compound & symmetry & case & theory & remark & result \\
\hline
trigonal LaPtAsO₆ & P312, #149 & - & LDA & doubtful & average electron effective mass 4.29 mₑ \\
tetragonal Ba₂SeH₂ & I4/mmm, #139 & - & AM05 & - & volume 24 Å³/atom \\
trigonal Ti₅VC₆ & P3̄m1, #164 & - & GGA-PBEsol & without LO-TO splitting & highest phonon wavenumber at q = 0 (without LO–TO splitting) 741 cm⁻¹ \\
orthorhombic Mg₂LaYSc₂Pt₄ & C222, #21 & - & r²SCAN & - & volume 21 Å³/atom \\
cubic WNi₃ & Pm3̄m, #221 & - & GGA-PBEsol & - & mean density of states in a window of roughly ±0.2 eV centred on E_F 1.615 states/eV per atom; Fermi-surface average of v_F 1.790 10⁵ m/s; spin polarisation of the electronic states near the Fermi level 30.41 %; isotropic shear modulus μ (Hill approximation) 68.36 GPa; isotropic Young's modulus in the Voigt–Reuss–Hill (VRH) scheme 188.7 GPa; elastic stiffness coefficient c11 324.3 GPa \\
tetragonal InGa₂Al₂As₅ & I4̄m2, #119 & -3% uniaxial strain along [110] & r²SCAN & - & volume 24 Å³/atom \\
tetragonal ZnSnBi₂ & I4̄2d, #122 & - & r²SCAN & - & unit-cell parameter a 6.504 Å; length of lattice vector c 13.12 Å; theoretical density 7.203 g cm⁻³; avg. NN distance r_NN 2.777 Å \\
orthorhombic Mn₂RhB₂ & Cmmm, #65 & +3% shear strain between [010] and [001] & HSE & - & magnetic moment per atom 1.6 μB/atom \\
Rh3In4 & R-3m & - & MACE-MPA-0 (machine-learned potential) & - & formation energy per atom -0.4 eV per atom \\
antiperovskite Ni₃ZnC & - & +0.8% biaxial strain in the (001) plane & r²SCAN & - & theoretical density 8.014 g cm⁻³; avg. NN distance r_NN 2.023 Å; minimum first-shell coordination distance d_min of Zn 2.642 Å; distance from Zn to its farthest first-shell neighbor 2.660 Å; out-of-plane strain ε_⊥ for the (001) orientation -0.545 % \\
cubic Fe₃Ge & Pm3̄m, #221 & -0.8% biaxial strain in the (001) plane & SevenNet-l3i5 (machine-learned potential) & - & E_strain 0.618 meV/atom; average in-plane stress (tensile positive) -1.036 GPa \\
fluorite-type PtAl2 & Fm-3m & - & GGA-PBEsol & - & lowest zone-center optical phonon frequency (negative if imaginary) 238.9 cm⁻¹ \\
trigonal Mg₄SnGeO₈ & P3m1, #156 & - & HSE06+BSE & - & ground-state direct-exciton binding energy 0.642 eV; refractive index at 589 nm including excitonic effects 1.908 \\
rhombohedral LiRhS₂ & R3̄m, #166 & - & HSE & - & calculated smallest direct gap 2.286 eV \\
tetragonal AgCuCdSiTe₄ & I4̄, #82 & +2% biaxial strain in the (110) plane, other dimensions held & SevenNet-l3i5 (machine-learned potential) & without LO-TO splitting & highest phonon wavenumber at q = 0 (without LO–TO splitting) 309 cm⁻¹ \\
rhombohedral KAg₂Cu₃P₂ & R3̄m, #166 & - & r2SCAN+rVV10 & - & mean density of states in a window of roughly ±0.2 eV centred on E_F 0.070 states/eV per atom \\
orthorhombic scandium oxyorthosilicate (Sc₂SiO₅) & Cmc2₁, #36 & - & HSE & - & bulk modulus B 136 GPa \\
hexagonal BaY & P6̄m2, #187 & - & GGA-PBEsol & doubtful & phonon contribution to the basal-plane electrical resistivity at 300 K 90.12 μΩ-cm; ρ_c (phonon-limited, 300 K) 152.7 μΩ-cm; total EPC strength λ 0.846 \\
hexagonal MgTiAu₂ & P6₃/mmc, #194 & - & r²SCAN & - & formation energy per atom -0.4 eV per atom \\
rhombohedral CoPt₂NiSi₂ & R3m, #160 & -0.75% biaxial strain in the (0001) plane & r²SCAN & - & out-of-plane strain ε_⊥ for the (0001) orientation 1.140 % \\
monoclinic LiAlSe₂O₈ & C2/m, #12 & - & SevenNet-0 (machine-learned potential) & - & volume 12 Å³/atom \\
NbGe & P63/mmc & on the lattice of HfGe & HISS+SOC & - & mean density of states in a window of roughly ±0.2 eV centred on E_F 0.866 states/eV per atom; Fermi-surface average of v_F 4.138 10⁵ m/s \\
ZrAuGe2 & P4/nmm & - & BLYP & - & formation energy per atom -0.3 eV per atom \\
orthorhombic CsHO & Cmc2₁, #36 & +3% biaxial strain in the (001) plane, other dimensions held & r2SCAN+D3(BJ) & - & static relative permittivity 13 \\
tetragonal CdHg₂ZnTe₄ & P4̄m2, #115 & - & r2SCAN+rVV10+SOC & - & formation energy per atom -0.3 eV per atom \\
rhombohedral K₂PbGeBr₆ & R3, #146 & at 3 GPa & r²SCAN & without LO-TO splitting & highest phonon wavenumber at q = 0 (without LO–TO splitting) 179 cm⁻¹ \\
tetragonal HfAg₅ & P4/mmm, #123 & +2% biaxial strain in the (001) plane, other dimensions held & MACE-MPA-0 (machine-learned potential) & - & lowest zone-center optical phonon frequency (negative if imaginary) 49.59 cm⁻¹ \\
cubic ScAgZnAl & F4̄3m, #216 & +3% biaxial strain in the (001) plane & LDA & - & volume 16 Å³/atom \\
trigonal Sr₃Ti₂ZrO₉ & P3̄m1, #164 & - & GGA-PBEsol & without LO-TO splitting & highest phonon wavenumber at q = 0 (without LO–TO splitting) 845 cm⁻¹ \\
trigonal Ga₂AlPAs₂ & P3m1, #156 & +0.75% biaxial strain in the (0001) plane & GGA-PBEsol & - & lowest zone-center optical phonon frequency (negative if imaginary) 56.34 cm⁻¹; lattice thermal conductivity at 300 K, averaged over x, y and z 30.21 W/m·K; lattice thermal conductivity κ_⊥ (normal to c) at 300 K 33.18 W/m·K; lattice thermal conductivity in the c direction at 300 K 24.27 W/m·K; orientation-averaged phonon thermal conductivity at 300 K for isotopically pure material 30.64 W/m·K \\
orthorhombic B₅N₃PAs & Imm2, #44 & - & GFN1-xTB (tight binding) & - & bulk modulus B 260 GPa \\
orthorhombic ZrV₃C₄ & Pmmm, #47 & - & optB88-vdW & - & mean density of states in a window of roughly ±0.2 eV centred on E_F 0.498 states/eV per atom \\